[HSE06 ΔSCF on r²SCAN+rVV10 geometries] α-cristobalite SiO2 (101) with silanol number α_OH = 4.9 nm⁻² (single silanols), C atom (in C4H12N2Si; bonded to 2 H and N) of the adsorbed product of the step O-SiH(NMe2)2* + H → O-SiH(NMe2)(NMeCH2)* + H2 (earlier: SiH(NMe2)3 binds at O-H and loses NMe2 as HNMe2), adsorption density 0.61 nm⁻² (remark: its lab check passed, but had no case like this; the product may have lower forms; about the mean of a spin-split line): C 1s core-level binding energy (CLBE, from the surface's pre-adsorption vacuum level, aligned to one measured peak) = 290.53 eV
[PBEsol ΔSCF on r²SCAN+rVV10 geometries] non-crystalline Al2O3 carrying 7.2 OH per nm² of surface, C atom (bonded to 3 H and N; one of 6 alike) of intact adsorbed SiH(NMe2)3, adsorption density 0.90 nm⁻² (remark: its lab check passed, but had no case like this; one small patch, and a learned potential made the glass; the surface is metastable, as it has a lower form): C 1s core-level binding energy (CLBE, from the surface's pre-adsorption vacuum level, aligned to one measured peak) = 291.22 eV